The (11-20) surface of LaMgPd (space group P-62m) (ending in 2 Mg over 3 Pd) was studied in r2SCAN, where its work function φ equals 3.31 eV.
Within r2SCAN, the (110) surface plane of Y4Si3 (space group I-43d, no. 220) (outermost layer half a plane of Si, subsurface YSi) is found to have a work function φ of 3.70 eV.
Within r2SCAN, the (010) surface plane of Nb4RhIr3 (space group Pmmm, no. 47) (outermost layer Nb2RhIr, subsurface Nb2Ir2) is found to have a work function φ of 4.42 eV.
The (10-10) surface plane of BiRuSbO6 (space group P-31c, no. 163) (outermost layer half a plane of Bi2O4, subsurface RuSb) was studied in r2SCAN, where its work function φ equals 4.94 eV.
The (110) surface plane of Th2Tl (space group I4/mcm, no. 140) (outermost layer 2 Th, subsurface Th) was studied in r2SCAN, where its work function φ equals 2.84 eV.
The (021) surface plane of Cu2SiTe3 (space group Cc, no. 9) (outermost layer Cu, subsurface Te, Cu, Te and Cu) was studied in r2SCAN+rVV10, where its work function φ equals 4.84 eV.
Within r2SCAN+rVV10, the (105) surface plane of La5Al4Br4 (space group I4/mcm, no. 140) (outermost layer Br, subsurface Br (out of AlBr), La (out of La3Al2), La, AlBr, Br, La2Al2 (out of La3Al2), Br, La, AlBr, Al (out of AlBr), La and La3Al2) is found to have a work function φ of 3.33 eV.
Within r2SCAN, the (10-11) surface of C14 TiZn2 (space group P63/mmc) (ending in half a plane of Ti over TiZn) is found to have a work function φ of 4.00 eV.
The (11-2) surface of Ba3Zn2As4 (space group C2/m) (ending in Zn over As) was studied in r2SCAN+rVV10, where its work function φ equals 3.62 eV.
Within r2SCAN+rVV10, the (10-14) surface plane of Bi2Te3-type diindium tritelluride (outermost layer In, subsurface Te) is found to have a work function φ of 5.12 eV.
Within r2SCAN, the (101) surface of V6MoMn (space group P4/mmm) (ending in 2 V over MoMn) is found to have a work function φ of 3.80 eV.
Within r2SCAN, the (011) surface plane of MnFeCo6 (space group Amm2, no. 38) (outermost layer half a plane of Co, subsurface MnCo) is found to have a work function φ of 4.37 eV.
The (0001) surface of YPtIn (space group P-62m) (ending in Y3Pt over Pt2In3) was studied in r2SCAN, where its work function φ equals 3.07 eV.
The (110) surface of Pt8Al21 (space group I41/a) (ending in Al (out of 3 Al) over Al, PtAl and Al) was studied in r2SCAN, where its work function φ equals 4.32 eV.
Within r2SCAN, the (001) surface of FeNi2Rh (space group P4/mmm) (ending in 2 Ni over FeRh) is found to have a work function φ of 4.48 eV.
Within r2SCAN, the (101) surface of Sc2Co (space group I4/mcm) (ending in Sc over Co) is found to have a work function φ of 3.48 eV.
Within r2SCAN, the (110) surface of CrMnAl (space group I4mm) (ending in CrMnAl over CrMnAl) is found to have a work function φ of 4.56 eV.
Within r2SCAN, the (011) surface plane of Ti2VIr (space group Ama2, no. 40) (outermost layer half a plane of Ti, subsurface TiVIr) is found to have a work function φ of 3.78 eV.
The (001) surface plane of Mg2In3Sn3 (space group Pmmm, no. 47) (outermost layer MgIn, subsurface InSn) was studied in r2SCAN, where its work function φ equals 3.93 eV.
Within r2SCAN, the (210) surface plane of cobalt monoboride (space group Pnma, no. 62) (outermost layer B, subsurface Co) is found to have a work function φ of 5.33 eV.
The (011) surface of SrMo6Se4S4 (space group P1) (ending in S over half a plane of Se and Mo) was studied in r2SCAN, where its work function φ equals 5.17 eV.
The (11-20) surface plane of La2Zn17 (space group R-3m, no. 166) (outermost layer La2Zn5, subsurface 2 Zn) was studied in r2SCAN, where its work function φ equals 3.50 eV.
Within r2SCAN+rVV10, the (10-11) surface plane of Ba3YMnS6 (space group R-3c, no. 167) (outermost layer Ba, subsurface S) is found to have a work function φ of 3.97 eV.
The (0001) surface plane of SrAu6In4 (space group P-6, no. 174) (outermost layer SrAu3In, subsurface Au3In3) was studied in r2SCAN, where its work function φ equals 3.85 eV.
Within r2SCAN, the (001) surface of ZrRuP (space group Pnma) (ending in Ru over P) is found to have a work function φ of 3.91 eV.
Within r2SCAN, the (100) surface plane of G-phase Ti6Ni7Al16 (outermost layer 4 Al, subsurface Ti) is found to have a work function φ of 4.29 eV.
Within r2SCAN, the (102) surface plane of Cu2InGaSe4 (space group I-4, no. 82) (outermost layer half a plane of Se, subsurface Se) is found to have a work function φ of 5.06 eV.
Within r2SCAN, the (10-11) surface plane of Sc3Mn3Al7Si5 (space group P63/mmc, no. 194) (outermost layer 4 Al, subsurface Si) is found to have a work function φ of 4.28 eV.
Within r2SCAN, the (101) surface of Sc2MgTi (space group P4/mmm) (ending in Ti over Sc) is found to have a work function φ of 3.45 eV.
The (100) surface plane of NaAg2 (space group Fd-3m, no. 227) (outermost layer Na, subsurface 2 Ag) was studied in r2SCAN, where its work function φ equals 2.82 eV.
The (10-12) surface plane of CaAuSb (space group P63mc, no. 186) (outermost layer half a plane of Au, subsurface Sb and 2 Ca) was studied in r2SCAN, where its work function φ equals 3.80 eV.
Within r2SCAN, the (010) surface plane of Ba3ZnAl4 (space group Pmmn, no. 59) (outermost layer Ba, subsurface Al) is found to have a work function φ of 1.63 eV.